{"formula": "NaLiSe", "sg": "F-43m", "xc": "DFT-PBEsol", "hole effective mass (harmonic mean over directions) [m₀]": 0.677, "Hill shear modulus [GPa]": 12.72, "VRH Young's modulus [GPa]": 33.33, "elastic stiffness coefficient c11 [GPa]": 53.95, "elastic stiffness coefficient c12 [GPa]": 16.84}
{"formula": "SrAlGaPo4", "sg": "#23", "xc": "AK13", "hole effective mass (harmonic mean over directions) [m₀]": 0.292}
{"formula": "BaAu2SiSe4", "sg": "#23", "xc": "PBEsol+D3", "hole effective mass (harmonic mean over directions) [m₀]": 0.498}
{"formula": "GaIBr", "sg": "#12", "xc": "DFT (LDA)", "hole effective mass (harmonic mean over directions) [m₀]": 0.618, "Hill shear modulus [GPa]": 7.85, "VRH Young's modulus [GPa]": 20.14, "Γ-point frequency of the computational cell's topmost phonon branch [cm-1]": 296.3, "Poisson's ratio from the Hill-averaged bulk and shear moduli": 0.283}
{"formula": "Cs2ZrBr3Cl3", "sg": "#1", "xc": "DFT (LDA)", "remark": "doubtful", "hole effective mass (harmonic mean over directions) [m₀]": 1.410}
{"formula": "HgAlSeI", "sg": "#156", "xc": "DFT-r2SCAN", "hole effective mass (harmonic mean over directions) [m₀]": 0.684}
{"formula": "CaCdZn5Se7", "sg": "#160", "xc": "DFT (LDA)", "hole effective mass (harmonic mean over directions) [m₀]": 0.392}
{"formula": "MgAsSe3", "sg": "#148", "xc": "rVV10", "remark": "doubtful", "hole effective mass (harmonic mean over directions) [m₀]": 0.861}
{"formula": "BeZn3Se2Te2", "sg": "Pmm2", "xc": "DFT-PBEsol", "hole effective mass (harmonic mean over directions) [m₀]": 0.237, "Hill shear modulus [GPa]": 29.32, "VRH Young's modulus [GPa]": 75.58, "Poisson's ratio from the Hill-averaged bulk and shear moduli": 0.289, "longitudinal sound velocity vl (polycrystalline) [km/s]": 4.260}
{"formula": "B3N2As", "sg": "C222", "xc": "DFT-r2SCAN", "hole effective mass (harmonic mean over directions) [m₀]": 0.346}
{"formula": "CaBa2Br6", "sg": "#166", "xc": "DFT (LDA)", "remark": "doubtful", "hole effective mass (harmonic mean over directions) [m₀]": 1.665}
{"formula": "CsTaO3", "sg": "#65", "xc": "DFT-PBEsol", "remark": "doubtful", "hole effective mass (harmonic mean over directions) [m₀]": 1.940}